{"formula": "Co solute at the Σ13 (320)/[001] symmetrical tilt grain boundary of fcc Cu", "case": "most stable site, one solute atom per 0.69 nm²", "xc": "r2SCAN", "r_min(Co–Cu) measured from the solute [Å]": 2.64, "net atomic charge of the Co solute (Bader) [e]": 0.26, "Hirshfeld magnetic moment of the Co solute [Bohr magnetons]": 1.94, "Voronoi atomic volume of segregated Co [Å^3]": 13.5}